Relaxed structures from a DFT study of these cases:
- La on Si's site with added H near the interface of nitrided SiO2 on the polar faces of 4H-SiC
- La on Si's site near the interface of nitrided SiO2 on the polar faces of 4H-SiC

They can include metastable forms and reference structures, such as a clean host or a free molecule. Learned potentials proposed many of the starting structures, and made any amorphous part.

A periodic cell (C83H4LaN13O62Si121), relaxed in r2SCAN:
284
Lattice="11.0972 0 0 -0.4268 11.089 0 -0.4669 -0.38 26.8402" pbc="T T T"
C 7.981 0.71 0.531
C 2.017 2.066 0.711
C 6.335 6.528 0.744
C 3.28 7.295 0.684
C 0.204 7.958 0.674
C 10.123 2.949 0.786
N 4.997 1.386 0.906
C 1.21 5.066 0.851
N 8.369 8.796 0.872
N 5.399 9.575 0.852
N 2.442 10.258 0.931
N 10.537 10.98 0.886
N 7.086 3.619 0.952
N 4.185 4.293 0.959
N 9.244 5.835 0.99
Si 7.097 10.015 1.239
Si 9.723 1.144 1.296
Si 6.673 1.912 1.331
Si 3.75 2.597 1.349
Si 5.02 7.862 1.269
Si 1.988 8.559 1.321
Si 10.04 9.298 1.282
Si 4.132 10.766 1.347
Si 1.569 0.332 1.352
Si 0.756 3.341 1.416
Si 8.768 4.147 1.412
Si 5.833 4.788 1.419
Si 2.938 5.523 1.415
Si -0.163 6.259 1.449
Si 8.042 7.087 1.39
C 1.571 0.386 3.238
C 9.676 1.144 3.2
C 6.702 1.867 3.22
C 3.706 2.6 3.243
C 4.986 7.782 3.186
C 1.986 8.505 3.218
C 10.119 9.248 3.196
C 7.122 10.037 3.169
C 4.136 10.742 3.234
C 0.737 3.344 3.281
C 8.821 4.1 3.279
C 5.847 4.841 3.284
C 2.876 5.573 3.281
C -0.125 6.297 3.297
C 7.972 7.067 3.263
Si 6.691 8.306 3.845
Si 8.829 10.496 3.828
Si 6.271 0.15 3.858
Si 3.281 0.878 3.877
Si 0.294 1.612 3.871
Si 8.397 2.366 3.866
Si 5.42 3.102 3.875
Si 2.448 3.84 3.897
Si 10.536 4.574 3.901
Si 7.546 5.34 3.903
Si 4.574 6.073 3.895
Si 1.584 6.793 3.894
Si 9.682 7.544 3.886
Si 3.704 9.015 3.852
Si 0.717 9.747 3.861
C 8.828 10.49 5.736
C 6.274 0.149 5.758
C 3.287 0.882 5.769
C 0.293 1.615 5.764
C 8.398 2.368 5.759
C 5.428 3.11 5.758
C 2.442 3.844 5.777
C 10.534 4.584 5.776
C 7.544 5.338 5.785
C 4.569 6.074 5.787
C 1.578 6.793 5.783
C 9.678 7.537 5.768
C 6.685 8.29 5.756
C 3.705 9.013 5.76
C 0.722 9.745 5.757
Si 1.582 0.379 6.394
Si 9.674 1.129 6.359
Si 6.691 1.876 6.386
Si 3.73 2.611 6.381
Si 0.725 3.354 6.371
Si 8.819 4.102 6.38
Si 5.842 4.836 6.408
Si 2.865 5.569 6.411
Si -0.136 6.312 6.399
Si 7.97 7.06 6.403
Si 4.984 7.795 6.412
Si 1.999 8.515 6.404
Si 10.11 9.254 6.374
Si 7.12 10.004 6.382
Si 4.141 10.74 6.394
C 9.663 1.134 8.247
C 3.745 2.618 8.243
C 0.72 3.368 8.235
C 1.59 0.379 8.286
C 6.681 1.885 8.28
C 8.81 4.112 8.258
C 5.84 4.835 8.302
C 2.867 5.565 8.3
C -0.142 6.318 8.284
C 7.97 7.056 8.301
C 4.983 7.788 8.313
C 1.998 8.506 8.29
C 10.107 9.244 8.251
C 7.118 9.992 8.284
C 4.151 10.74 8.282
Si 2.037 2.143 8.845
Si 10.102 2.888 8.8
Si -0.564 10.962 8.848
Si 7.925 0.632 8.863
Si 4.973 1.376 8.926
Si 7.119 3.608 8.924
Si 4.138 4.329 8.947
Si 1.152 5.103 8.899
Si 9.258 5.823 8.925
Si 6.264 6.558 8.942
Si 0.29 8.037 8.933
Si 8.41 8.777 8.931
Si 2.461 10.214 8.944
Si 3.276 7.286 8.96
Si 5.41 9.505 8.953
C 2.111 2.385 10.608
C 10.266 10.891 10.648
C 10.084 2.872 10.677
C 7.871 0.651 10.797
C 4.962 1.376 10.844
C 7.131 3.609 10.83
C 1.132 5.153 10.783
C 9.262 5.809 10.836
C 6.273 6.554 10.843
C 8.389 8.746 10.841
C 2.62 10.051 10.755
Si 9.592 1.133 10.909
C 4.182 4.358 10.868
C 3.285 7.237 10.875
C 0.277 8.053 10.856
C 5.457 9.485 10.87
Si 0.743 3.388 11.192
Si 8.85 4.076 11.443
Si 7.972 7.04 11.448
Si 6.651 1.905 11.458
Si 3.711 2.656 11.457
Si 5.87 4.848 11.482
Si 2.849 5.539 11.492
Si -0.135 6.32 11.491
Si 4.983 7.757 11.502
Si 2.014 8.483 11.487
Si 10.066 9.261 11.464
Si 7.132 9.99 11.472
Si 4.164 10.706 11.477
La 1.545 0.456 11.825
H 10.182 1.322 12.621
C 0.735 3.221 12.948
C 6.696 1.897 13.336
C 8.004 7.071 13.32
C 3.667 2.597 13.437
C 8.91 4.061 13.372
C 5.903 4.843 13.396
C 2.827 5.526 13.425
C -0.127 6.266 13.439
C 4.969 7.74 13.43
C 1.954 8.535 13.418
C 10.147 9.345 13.432
C 7.129 10.037 13.369
C 4.102 10.739 13.43
C 9.801 1.199 13.652
Si 2.225 3.776 13.913
Si -0.354 4.403 13.907
Si 7.655 5.343 13.937
Si 6.259 0.179 13.992
Si 8.405 2.396 13.999
Si 5.427 3.142 14.017
Si 9.689 7.59 13.987
Si 6.7 8.277 13.987
Si 3.675 8.989 13.982
Si 8.825 10.532 14.032
Si 4.554 5.979 14.06
Si 1.56 6.739 14.103
C 1.569 0.468 14.286
Si 3.335 0.908 14.291
Si 0.426 1.892 14.315
Si 0.724 9.766 14.323
C 0.787 3.51 15.284
H 6.717 8.277 15.469
O 8.406 2.209 15.639
O 7.917 5.439 15.557
O 3.48 8.874 15.61
N 6.378 0.424 15.739
O 4.549 5.693 15.703
N 9.509 7.738 15.707
O 8.586 10.703 15.667
N 5.472 3.154 15.778
O 3.797 1.031 15.853
N 1.622 6.698 15.897
N 0.749 9.276 15.998
Si 7.986 0.749 16.257
Si 5.23 1.537 16.401
H 0.819 3.596 16.368
Si 2.163 8.307 16.38
Si 8.964 6.285 16.455
Si 5.019 4.523 16.749
O 10.311 5.383 16.738
Si -0.629 8.669 16.817
Si 0.592 6.153 17.213
O 7.974 0.873 17.832
O 3.908 3.922 17.818
O 6.099 5.198 17.757
O 8.216 6.763 17.775
O 0.001 7.556 17.822
O 2.666 8.218 17.892
O 9.733 9.595 17.921
O 5.129 1.629 18.02
O 1.153 5.55 18.639
Si 6.871 6.362 18.56
O 5.967 7.698 18.715
O 0.317 0.592 18.814
Si 4.051 2.608 18.777
O 2.617 1.877 18.913
Si 7.648 0.397 19.333
O 2.073 10.315 19.303
Si 10.024 10.443 19.26
Si 2.503 8.761 19.392
O 6.056 10.349 19.371
Si 1.779 0.66 19.523
Si 5.559 8.845 19.784
O 9.04 -0.207 19.852
O 7.43 5.814 19.965
Si 0.686 6.311 20.042
O 10.144 6.194 20.142
O 1.459 7.76 20.137
O 3.972 8.771 20.06
O 7.407 1.745 20.185
O 4.587 2.897 20.264
O -0.358 9.776 20.591
Si 8.8 5.528 20.782
O 8.917 3.903 20.912
O 1.497 0.807 21.129
O 6.278 8.441 21.167
Si 7.91 2.72 21.387
O 1.186 5.581 21.409
Si 5.109 2.644 21.769
Si 0.243 10.667 21.829
O 6.538 3.392 21.951
O 5.403 1.087 22.143
O 8.568 6.178 22.233
O 7.619 10.432 22.189
O 8.652 1.848 22.535
Si 6.623 9.215 22.527
O 10.559 0.091 22.753
O 3.97 3.133 22.787
O 1.273 9.897 22.814
Si 9.002 0.341 23.016
Si 1.282 5.77 23.006
O 5.303 9.819 23.226
O 2.333 6.924 23.432
Si 5.275 0.246 23.521
Si 7.721 6.627 23.51
O 7.332 8.183 23.504
O 1.816 4.381 23.61
O 6.387 5.719 23.657
O -0.115 6.137 23.721
O 3.722 0.227 23.892
Si 3.178 3.671 24.074
Si 2.039 10.358 24.173
O 8.662 0.021 24.585
O 6.16 0.868 24.749
O 4.578 7.325 24.677
O 4.201 4.688 24.805
Si 5.292 5.875 24.824
O 8.624 6.529 24.826
Si 2.98 7.522 24.78
O 2.567 9.056 24.944
O 1.498 0.132 25.128
O 2.654 2.529 25.091
Si 10.121 6.056 25.089
O -0.057 2.162 25.197
O 8.265 2.379 25.339
O 9.986 4.472 25.449
Si 7.612 0.87 25.502
Si 1.415 1.653 25.682
Si 9.732 2.916 25.809
O 2.522 6.695 26.108
O -0.287 7.155 26.104
O 6.136 5.892 26.194
H 0.792 4.688 26.602

A periodic cell (C83H4LaN13O62Si121, charge +1, net moment 1 μB), relaxed in r2SCAN:
284
Lattice="11.0972 0 0 -0.4268 11.089 0 -0.4669 -0.38 26.8402" pbc="T T T"
C 7.978 0.706 0.53
C 2.012 2.061 0.713
C 6.331 6.523 0.748
C 3.275 7.292 0.686
C 0.199 7.954 0.679
C 10.119 2.945 0.788
N 4.992 1.381 0.911
C 1.205 5.061 0.856
N 8.364 8.79 0.878
N 5.393 9.571 0.857
N 2.437 10.254 0.935
N 10.532 10.975 0.89
N 7.081 3.614 0.957
N 4.18 4.288 0.966
N 9.239 5.83 0.996
Si 7.092 10.012 1.238
Si 9.718 1.14 1.296
Si 6.669 1.907 1.33
Si 5.015 7.858 1.269
Si 1.982 8.555 1.323
Si 10.035 9.293 1.283
Si 4.126 10.762 1.348
Si 1.563 0.327 1.351
Si 3.744 2.592 1.351
Si 0.751 3.336 1.417
Si 8.764 4.142 1.414
Si 5.829 4.783 1.421
Si 2.933 5.519 1.416
Si 8.038 7.081 1.393
Si -0.169 6.254 1.452
C 1.564 0.382 3.242
C 9.67 1.139 3.203
C 6.696 1.861 3.224
C 3.699 2.595 3.25
C 4.98 7.777 3.19
C 1.979 8.501 3.224
C 10.113 9.242 3.202
C 7.115 10.032 3.172
C 4.128 10.738 3.239
C 0.731 3.338 3.286
C 8.816 4.094 3.284
C 5.842 4.835 3.291
C 2.869 5.568 3.286
C -0.132 6.291 3.305
C 7.967 7.061 3.269
Si 6.685 8.301 3.844
Si 8.822 10.491 3.828
Si 6.264 0.145 3.858
Si 3.272 0.873 3.878
Si 0.286 1.608 3.872
Si 8.391 2.36 3.867
Si 5.414 3.096 3.877
Si 2.44 3.834 3.899
Si 10.53 4.567 3.905
Si 7.542 5.333 3.906
Si 4.568 6.067 3.895
Si 1.577 6.788 3.895
Si 9.677 7.538 3.888
Si 3.698 9.01 3.85
Si 0.709 9.744 3.862
C 8.819 10.484 5.738
C 6.264 0.143 5.763
C 3.274 0.877 5.778
C 0.284 1.612 5.769
C 8.391 2.361 5.763
C 5.419 3.102 5.766
C 2.431 3.839 5.786
C 10.527 4.576 5.786
C 7.541 5.328 5.794
C 4.562 6.066 5.792
C 1.571 6.79 5.79
C 9.673 7.532 5.776
C 6.679 8.283 5.759
C 3.697 9.007 5.763
C 0.713 9.743 5.766
Si 1.566 0.378 6.394
Si 9.664 1.122 6.362
Si 6.687 1.869 6.389
Si 3.719 2.607 6.38
Si 0.713 3.346 6.379
Si 8.816 4.088 6.391
Si 5.837 4.828 6.406
Si 2.856 5.564 6.409
Si -0.143 6.304 6.399
Si 7.963 7.051 6.4
Si 4.978 7.788 6.404
Si 1.992 8.513 6.4
Si 10.099 9.251 6.376
Si 7.112 9.999 6.381
Si 4.132 10.735 6.389
C 9.65 1.124 8.24
C 1.567 0.378 8.306
C 6.678 1.875 8.287
C 3.732 2.615 8.255
C 0.707 3.356 8.257
C 8.814 4.092 8.278
C 5.836 4.827 8.307
C 2.856 5.561 8.308
C -0.146 6.309 8.293
C 7.964 7.045 8.304
C 4.975 7.781 8.309
C 1.988 8.508 8.295
C 10.096 9.242 8.261
C 7.108 9.989 8.284
C 4.134 10.735 8.286
Si 2.024 2.137 8.837
Si 10.088 2.846 8.848
Si 10.919 -0.119 8.859
Si 7.941 0.63 8.886
Si 4.971 1.371 8.915
Si 7.118 3.597 8.923
Si 4.135 4.329 8.935
Si 1.14 5.088 8.901
Si 9.252 5.81 8.923
Si 6.257 6.552 8.934
Si 3.269 7.287 8.946
Si 0.28 8.03 8.925
Si 8.396 8.771 8.919
Si 5.401 9.501 8.935
Si 2.438 10.22 8.936
C 2.097 2.352 10.634
C 10.09 2.829 10.73
C 10.264 10.907 10.676
C 7.874 0.629 10.783
C 4.955 1.371 10.838
C 7.136 3.6 10.837
C 1.134 5.123 10.806
C 9.261 5.802 10.841
C 6.264 6.552 10.842
C 8.379 8.751 10.835
C 2.558 10.096 10.774
C 4.167 4.355 10.866
C 3.272 7.257 10.866
C 0.273 8.033 10.855
C 5.417 9.478 10.856
Si 0.713 3.367 11.24
Si 9.569 1.12 11.313
Si 6.654 1.884 11.437
Si 8.866 4.067 11.441
Si 7.972 7.034 11.446
Si 7.096 9.986 11.447
Si 3.728 2.643 11.464
Si 5.876 4.838 11.48
Si 2.848 5.557 11.473
Si -0.14 6.305 11.492
Si 4.972 7.755 11.494
Si 1.992 8.49 11.485
Si 10.073 9.244 11.456
Si 4.144 10.714 11.467
La 1.483 0.472 11.885
C 0.784 3.229 13.028
C 9.507 1.056 13.183
C 6.668 1.892 13.32
C 8.005 7.062 13.32
C 7.066 9.981 13.349
C 3.693 2.619 13.445
C 8.938 4.046 13.386
C 5.917 4.845 13.394
C 2.848 5.584 13.405
C 4.954 7.737 13.428
C 1.943 8.556 13.419
C 10.145 9.339 13.419
C 4.099 10.739 13.424
H 10.52 1.278 13.55
C -0.119 6.265 13.452
Si 8.387 2.355 13.909
Si 2.33 3.876 13.897
Si -0.335 4.423 13.946
Si 7.673 5.332 13.944
Si 8.749 10.479 13.932
Si 6.263 0.171 13.986
Si 5.457 3.15 14.024
Si 9.683 7.588 13.994
Si 6.679 8.249 13.988
Si 3.67 8.991 13.986
Si 4.577 5.99 14.062
Si 1.559 6.767 14.115
Si 3.406 0.915 14.292
Si 0.704 9.744 14.34
C 1.601 0.473 14.355
Si 0.841 2.075 14.508
C 0.981 3.669 15.386
O 8.539 2.163 15.54
H 6.701 8.25 15.47
O 7.923 5.437 15.562
O 3.469 8.904 15.611
O 8.654 10.713 15.572
N 6.433 0.435 15.724
O 4.546 5.678 15.695
N 9.502 7.746 15.707
O 3.854 1.039 15.85
N 5.522 3.16 15.78
N 1.625 6.726 15.898
N 0.737 9.293 16.008
Si 8.059 0.742 16.211
Si 5.292 1.545 16.41
Si 2.163 8.33 16.395
H 1.105 3.775 16.462
Si 8.968 6.288 16.46
O 10.328 5.392 16.711
Si 5.043 4.526 16.755
Si 10.447 8.685 16.823
Si 0.593 6.177 17.222
O 8.041 0.881 17.785
O 3.926 3.911 17.802
O 6.112 5.214 17.754
O 8.233 6.763 17.783
O -0.009 7.574 17.82
O 2.667 8.224 17.897
O 9.711 9.618 17.913
O 5.171 1.636 18.022
O 1.155 5.568 18.637
Si 6.881 6.378 18.569
O 5.979 7.715 18.691
O 0.338 0.594 18.784
Si 4.072 2.603 18.777
O 2.639 1.867 18.876
Si 7.67 0.423 19.296
O 2.086 10.319 19.297
O 6.085 10.366 19.317
Si 10.032 10.464 19.256
Si 2.518 8.769 19.404
Si 1.793 0.664 19.512
O 9.056 -0.165 19.845
Si 5.583 8.869 19.76
O 7.434 5.834 19.972
O 3.996 8.792 20.045
O 7.411 1.773 20.135
O 10.15 6.207 20.141
Si 0.693 6.319 20.057
O 1.473 7.766 20.139
O 4.582 2.898 20.265
O -0.349 9.794 20.579
Si 8.807 5.534 20.785
O 8.925 3.908 20.885
O 1.504 0.823 21.111
O 6.306 8.465 21.136
Si 7.914 2.728 21.36
O 1.191 5.583 21.414
Si 5.116 2.651 21.772
Si 0.251 10.685 21.823
O 6.545 3.403 21.925
O 5.419 1.095 22.135
O 8.576 6.163 22.242
O 7.642 10.431 22.178
O 8.646 1.851 22.508
Si 6.639 9.22 22.512
O 10.57 0.116 22.741
O 3.981 3.137 22.792
O 1.281 9.91 22.801
Si 9.009 0.351 23.005
Si 1.287 5.768 23.016
O 5.313 9.822 23.204
O 2.34 6.921 23.435
Si 5.283 0.246 23.511
Si 7.722 6.622 23.513
O 7.332 8.177 23.486
O 1.82 4.375 23.609
O 6.389 5.715 23.662
O -0.11 6.136 23.727
O 3.729 0.228 23.877
Si 3.183 3.67 24.08
Si 2.046 10.362 24.165
O 8.669 0.031 24.574
O 6.162 0.862 24.745
O 4.582 7.326 24.688
O 4.2 4.689 24.814
Si 5.293 5.874 24.83
O 8.626 6.535 24.829
Si 2.984 7.524 24.783
O 2.571 9.059 24.936
O 1.504 0.133 25.123
O 2.657 2.527 25.095
Si 10.121 6.056 25.092
O -0.057 2.162 25.199
O 8.263 2.381 25.338
Si 7.613 0.87 25.496
O 9.984 4.473 25.454
Si 1.416 1.652 25.68
Si 9.731 2.917 25.809
O 2.516 6.7 26.111
O -0.288 7.152 26.111
O 6.138 5.886 26.201
H 0.785 4.685 26.606

A periodic cell (C83H4LaN13O62Si121, charge +1, net moment 1 μB), relaxed in r2SCAN:
284
Lattice="11.0972 0 0 -0.4268 11.089 0 -0.4669 -0.38 26.8402" pbc="T T T"
C 7.981 0.71 0.53
C 2.017 2.066 0.709
C 6.337 6.527 0.741
C 3.28 7.295 0.68
C 0.204 7.958 0.671
C 10.124 2.948 0.784
N 4.998 1.386 0.906
C 1.21 5.066 0.85
N 8.37 8.796 0.872
N 5.4 9.575 0.851
N 2.443 10.259 0.931
N 10.537 10.98 0.885
N 7.087 3.618 0.952
N 4.186 4.293 0.959
N 9.245 5.834 0.99
Si 7.098 10.016 1.233
Si 1.569 0.332 1.346
Si 9.723 1.144 1.29
Si 6.674 1.912 1.326
Si 3.75 2.597 1.342
Si 5.021 7.862 1.261
Si 1.988 8.559 1.315
Si 10.041 9.298 1.276
Si 4.133 10.767 1.341
Si 0.757 3.34 1.411
Si 8.769 4.146 1.407
Si 5.834 4.788 1.413
Si 2.939 5.524 1.409
Si -0.163 6.259 1.444
Si 8.043 7.086 1.384
C 1.571 0.386 3.237
C 9.677 1.143 3.199
C 6.703 1.867 3.22
C 3.707 2.6 3.241
C 4.987 7.782 3.183
C 1.987 8.505 3.216
C 10.119 9.248 3.196
C 7.123 10.037 3.168
C 4.136 10.742 3.232
C 0.738 3.343 3.28
C 8.822 4.099 3.278
C 5.848 4.841 3.282
C 2.876 5.573 3.279
C -0.125 6.297 3.296
C 7.973 7.067 3.261
Si 6.691 8.306 3.838
Si 3.705 9.015 3.844
Si 8.83 10.496 3.822
Si 6.271 0.15 3.851
Si 3.282 0.878 3.868
Si 0.293 1.612 3.864
Si 8.398 2.365 3.861
Si 5.421 3.102 3.868
Si 2.449 3.84 3.889
Si 10.537 4.574 3.894
Si 7.547 5.34 3.897
Si 4.575 6.074 3.887
Si 1.584 6.793 3.887
Si 9.683 7.544 3.88
Si 0.717 9.747 3.854
C 8.828 10.489 5.738
C 6.273 0.149 5.758
C 3.288 0.883 5.766
C 0.293 1.616 5.764
C 8.4 2.366 5.761
C 5.43 3.111 5.756
C 2.443 3.845 5.774
C 10.534 4.584 5.775
C 7.545 5.338 5.783
C 4.57 6.074 5.785
C 1.579 6.795 5.782
C 9.679 7.538 5.769
C 6.686 8.289 5.754
C 3.705 9.013 5.759
C 0.722 9.745 5.757
Si 1.583 0.38 6.377
Si 9.675 1.127 6.354
Si 6.692 1.875 6.377
Si 3.732 2.613 6.369
Si 0.725 3.356 6.359
Si 8.82 4.102 6.373
Si 5.843 4.836 6.4
Si 2.866 5.571 6.401
Si -0.135 6.312 6.392
Si 7.971 7.059 6.396
Si 4.985 7.795 6.404
Si 2.001 8.516 6.397
Si 10.11 9.255 6.369
Si 7.119 10.002 6.374
Si 4.142 10.739 6.386
C 3.746 2.621 8.241
C 0.722 3.369 8.232
C 1.592 0.38 8.278
C 9.666 1.13 8.259
C 6.681 1.884 8.278
C 8.811 4.112 8.257
C 5.842 4.835 8.3
C 2.867 5.567 8.297
C -0.141 6.317 8.284
C 7.971 7.056 8.301
C 4.983 7.788 8.31
C 1.998 8.509 8.292
C 10.108 9.245 8.254
C 7.117 9.99 8.281
C 4.149 10.74 8.283
Si 2.037 2.14 8.81
Si 10.102 2.892 8.791
Si -0.553 10.957 8.842
Si 7.919 0.628 8.854
Si 4.976 1.376 8.917
Si 7.119 3.607 8.918
Si 4.14 4.334 8.933
Si 1.153 5.104 8.889
Si 9.257 5.822 8.921
Si 6.264 6.558 8.936
Si 0.291 8.034 8.928
Si 8.409 8.777 8.925
Si 5.41 9.503 8.945
Si 2.457 10.219 8.935
Si 3.277 7.288 8.952
C 2.109 2.365 10.595
C 10.084 2.869 10.674
C 10.33 10.902 10.665
C 7.882 0.643 10.793
C 4.97 1.374 10.842
C 7.131 3.606 10.829
C 1.14 5.136 10.784
C 9.262 5.804 10.837
C 6.27 6.554 10.842
C 8.393 8.755 10.839
C 2.583 10.088 10.765
Si 9.605 1.124 10.867
C 4.169 4.357 10.861
C 3.28 7.25 10.873
C 0.276 8.041 10.856
C 5.446 9.485 10.868
Si 0.722 3.381 11.196
Si 8.846 4.074 11.444
Si 7.974 7.041 11.447
Si 6.664 1.901 11.458
Si 3.736 2.651 11.463
Si 5.871 4.845 11.482
Si 2.848 5.546 11.495
Si -0.137 6.311 11.492
Si 4.981 7.757 11.502
Si 2.001 8.489 11.486
Si 10.078 9.26 11.465
Si 7.128 9.989 11.472
Si 4.161 10.71 11.475
La 1.564 0.509 11.895
H 10.139 1.325 12.62
C 0.737 3.208 12.957
C 6.698 1.894 13.337
C 8.001 7.07 13.318
C 3.666 2.591 13.434
C 8.909 4.056 13.375
C 5.901 4.84 13.395
C 2.825 5.523 13.427
C -0.126 6.261 13.441
C 4.966 7.739 13.431
C 1.952 8.533 13.414
C 10.144 9.343 13.431
C 7.125 10.035 13.369
C 4.1 10.737 13.428
C 9.798 1.197 13.662
Si 2.228 3.776 13.918
Si -0.361 4.406 13.912
Si 7.654 5.343 13.94
Si 6.262 0.178 13.997
Si 8.4 2.394 14.011
Si 5.436 3.141 14.024
Si 9.683 7.585 13.991
Si 6.698 8.275 13.991
Si 3.674 8.985 13.985
Si 8.818 10.53 14.039
Si 4.554 5.977 14.066
Si 1.559 6.736 14.111
C 1.565 0.459 14.319
Si 3.368 0.908 14.294
Si 0.393 1.905 14.332
Si 0.713 9.726 14.319
C 0.787 3.512 15.291
H 6.715 8.274 15.472
O 8.399 2.207 15.649
O 7.92 5.439 15.556
O 3.473 8.884 15.609
N 6.37 0.424 15.74
O 4.544 5.689 15.703
N 9.507 7.743 15.707
O 8.578 10.703 15.671
N 5.464 3.151 15.78
O 3.785 1.03 15.859
N 1.62 6.707 15.898
N 0.746 9.285 15.997
Si 7.978 0.746 16.27
Si 5.225 1.537 16.413
H 0.818 3.593 16.375
Si 2.164 8.313 16.392
Si 8.963 6.287 16.461
O 10.315 5.388 16.727
Si 5.018 4.524 16.759
Si 10.458 8.678 16.824
Si 0.59 6.16 17.223
O 7.96 0.869 17.841
O 3.907 3.921 17.819
O 6.104 5.202 17.752
O 8.214 6.768 17.775
O 0 7.565 17.818
O 2.665 8.226 17.898
O 9.728 9.607 17.92
O 5.121 1.629 18.025
O 1.153 5.555 18.639
Si 6.871 6.364 18.568
O 5.967 7.698 18.719
O 0.323 0.592 18.811
Si 4.049 2.613 18.791
O 2.616 1.881 18.919
O 2.079 10.318 19.308
Si 10.026 10.449 19.267
Si 7.644 0.397 19.35
Si 2.504 8.763 19.406
O 6.055 10.347 19.381
Si 1.78 0.662 19.534
Si 5.561 8.841 19.795
O 9.043 -0.199 19.855
O 7.435 5.808 19.964
O 10.146 6.19 20.141
Si 0.688 6.308 20.054
O 1.456 7.76 20.137
O 3.973 8.766 20.068
O 7.406 1.75 20.19
O 4.593 2.906 20.269
O -0.355 9.777 20.59
Si 8.802 5.526 20.789
O 8.92 3.903 20.921
O 1.494 0.807 21.136
O 6.282 8.433 21.174
Si 7.912 2.722 21.397
O 1.192 5.576 21.413
Si 5.112 2.649 21.778
Si 0.243 10.664 21.836
O 6.541 3.395 21.959
O 5.402 1.09 22.143
O 8.568 6.187 22.233
O 7.618 10.43 22.189
O 8.654 1.844 22.539
Si 6.623 9.213 22.533
O 10.559 0.084 22.757
O 3.967 3.137 22.788
O 1.275 9.892 22.815
Si 9.001 0.336 23.018
Si 1.286 5.769 23.012
O 5.3 9.82 23.224
O 2.338 6.923 23.431
Si 5.273 0.246 23.521
Si 7.721 6.629 23.513
O 7.33 8.185 23.515
O 1.815 4.381 23.62
O 6.388 5.719 23.656
O -0.114 6.14 23.719
O 3.72 0.227 23.892
Si 3.179 3.671 24.079
Si 2.04 10.355 24.174
O 8.661 0.018 24.587
O 6.157 0.867 24.75
O 4.581 7.324 24.687
O 4.203 4.686 24.811
Si 5.294 5.873 24.824
O 8.624 6.525 24.828
Si 2.983 7.521 24.779
O 2.569 9.055 24.948
O 1.498 0.128 25.13
O 2.656 2.526 25.094
Si 10.122 6.056 25.086
O -0.057 2.158 25.195
O 8.264 2.379 25.339
Si 7.61 0.871 25.498
O 9.991 4.472 25.451
Si 1.416 1.651 25.677
Si 9.733 2.916 25.803
O 2.518 6.693 26.107
O -0.286 7.154 26.104
O 6.142 5.887 26.194
H 0.791 4.688 26.6
